Computed values

compound	case	theory	remark	net Ir growth per cycle (400 °C) [atoms/nm²]
Ir growth on Ir(100) by thermal ALD with alternating pulses of Ir(Cp)(COD) and HCOOH	doses: 10 Pa for 2 s then 100 Pa for 10 s, with 5 s purges, cod: 1,5-cyclooctadiene	a mean-field microkinetic model on r2SCAN+rVV10//rev-vdW-DF2 (worse than guessing on published processes)	this model missed its lab check; the model has no sink for the precursor's carbon, so any that stays limits growth; self-limited growth, with solid C favoured	0.55